{"formula": "tetragonal La2Pt3Pd3", "sg": "P-4m2, No. 115", "xc": "PET-OMAD-S (machine-learned potential)", "second-order elastic constant C44 [GPa]": 135.0, "Hill-averaged Poisson ratio": 0.232, "longitudinal sound velocity vl (polycrystalline) [km s⁻¹]": 4.343, "shear sound speed (polycrystalline) [km s⁻¹]": 2.566, "elastic Debye temperature θD [K]": 324.5}
{"formula": "tetragonal Zr4IrCu3", "sg": "P4/mmm, No. 123", "xc": "MACE-MPA-0 (machine-learned potential)", "second-order elastic constant C44 [GPa]": 45.89}
{"formula": "cubic perovskite CaRuO3", "xc": "DFT (r2SCAN)", "second-order elastic constant C44 [GPa]": 56.05, "largest atomic spin magnetic moment [μ_B]": 1.146, "Hill-averaged Poisson ratio": 0.304, "longitudinal sound velocity vl (polycrystalline) [km s⁻¹]": 7.624, "shear sound speed (polycrystalline) [km s⁻¹]": 4.042, "elastic Debye temperature θD [K]": 591.1, "measured": "CaRuO3 (orthorhombic distorted perovskite, Pnma): Debye temperature 370 K (ceramic, calorimetric, from T^3 term, 3-10 K, thermal-relaxation calorimetry)"}
{"formula": "Ge3Sn", "sg": "P-4m2", "xc": "PET-OMAD-S (machine-learned potential)", "second-order elastic constant C44 [GPa]": 36.23, "Hill-averaged Poisson ratio": 0.279, "Vickers hardness (empirical model) [GPa]": 4.315, "longitudinal sound velocity vl (polycrystalline) [km s⁻¹]": 4.132, "shear sound speed (polycrystalline) [km s⁻¹]": 2.289, "elastic Debye temperature θD [K]": 257.5}
{"formula": "trigonal In3P2As", "sg": "P3m1, No. 156", "xc": "DFT (PBE)", "remark": "doubtful", "second-order elastic constant C44 [GPa]": 24.54, "Hill-averaged Poisson ratio": 0.282, "Vickers hardness (empirical model) [GPa]": 4.026, "longitudinal sound velocity vl (polycrystalline) [km s⁻¹]": 4.256, "shear sound speed (polycrystalline) [km s⁻¹]": 2.346, "elastic Debye temperature θD [K]": 257.9}
{"formula": "rhombohedral MgB2ZrO6", "sg": "R-3, No. 148", "xc": "MACE-MPA-0 (machine-learned potential)", "second-order elastic constant C44 [GPa]": 59.63, "Hill-averaged Poisson ratio": 0.267, "longitudinal sound velocity vl (polycrystalline) [km s⁻¹]": 7.783, "shear sound speed (polycrystalline) [km s⁻¹]": 4.391, "elastic Debye temperature θD [K]": 668.3}
{"formula": "SnSi9", "sg": "R3m", "xc": "GFN1-xTB (tight binding)", "second-order elastic constant C44 [GPa]": 33.35, "Hill-averaged Poisson ratio": 0.291, "Vickers hardness (empirical model) [GPa]": 5.764, "longitudinal sound velocity vl (polycrystalline) [km s⁻¹]": 6.923, "shear sound speed (polycrystalline) [km s⁻¹]": 3.757, "elastic Debye temperature θD [K]": 440.1}
{"formula": "cubic MoSb", "sg": "Pm-3m, No. 221", "xc": "DFT (PBE)", "second-order elastic constant C44 [GPa]": 82.22, "Hill-averaged Poisson ratio": 0.275, "longitudinal sound velocity vl (polycrystalline) [km s⁻¹]": 5.285, "shear sound speed (polycrystalline) [km s⁻¹]": 2.944, "elastic Debye temperature θD [K]": 370.1}
{"formula": "hexagonal KSn2AsBr2", "sg": "P-6m2, No. 187", "xc": "DFT (r2SCAN)", "second-order elastic constant C44 [GPa]": 16.80, "Hill-averaged Poisson ratio": 0.321, "longitudinal sound velocity vl (polycrystalline) [km s⁻¹]": 3.215, "shear sound speed (polycrystalline) [km s⁻¹]": 1.652, "elastic Debye temperature θD [K]": 175.1}
{"formula": "tetragonal Fe7Co4Ni3", "sg": "P4mm, No. 99", "xc": "EAM (force field)", "second-order elastic constant C44 [GPa]": 117.8}
{"formula": "tetragonal La2O3", "sg": "P-4m2, No. 115", "xc": "SevenNet-l3i5 (machine-learned potential)", "second-order elastic constant C44 [GPa]": 23.10, "Hill-averaged Poisson ratio": 0.334, "longitudinal sound velocity vl (polycrystalline) [km s⁻¹]": 5.075, "shear sound speed (polycrystalline) [km s⁻¹]": 2.534, "elastic Debye temperature θD [K]": 318.3, "measured": "La2O3 (P-3m1): Debye temperature 433 K"}
{"formula": "cubic LiMgAgSn", "sg": "F-43m, No. 216", "xc": "optB88-vdW", "second-order elastic constant C44 [GPa]": 39.90, "Hill-averaged Poisson ratio": 0.385}